DFT results

transition-state theory with Eckart tunneling on PBE0-D3(BJ)//ωB97X-D3(BJ) predicts that the homogeneous gas reaction in which SiHCl3 and AlI3 swap ligands to yield SiCl3I and AlHI2 (remark: not checked against measurements) has a log₁₀[k_∞(100 °C)/(cm³ molec⁻¹ s⁻¹)] of -26.1, a log₁₀[k_∞(200 °C)/(cm³ molec⁻¹ s⁻¹)] of -23.8, a log₁₀[k_∞(300 °C)/(cm³ molec⁻¹ s⁻¹)] of -22.4 and a log₁₀[k_∞(400 °C)/(cm³ molec⁻¹ s⁻¹)] of -21.3.